Computed values

HSE06+D3(BJ) predicts that monoclinic LiHgBr$_3$ in C2/m (+1% (001) biaxial strain, out-of-plane dimension fixed) has a calculated band gap of 3.03 eV.

hybrid DFT (HSE06) gives orthorhombic AcAg$_2$BS$_4$ in I222 (-3.6% strain applied along the [100] axis) a calculated band gap of 1.57 eV.